Formula  Case  Method  Remark  Nuclear quadrupole coupling constant C_Q of ¹⁷O [MHz]
non-crystalline InGaZnO$_4$ formed by cooling at 270 kelvin per picosecond  O atom (bonded to 1 In and 3 Zn; 3.07 Å from the defect) at an O vacancy holding two H (charge +2; as one H on metal and a hydroxyl; the missing O was bonded to 2 In and 1 Ga; nearest metals Ga at 1.8 Å, In at 2.4 Å, Zn at 2.9 Å, In at 3.0 Å and In at 3.7 Å)  LAK on r2SCAN geometries  such values missed their lab check; a learned potential made the glass  2.83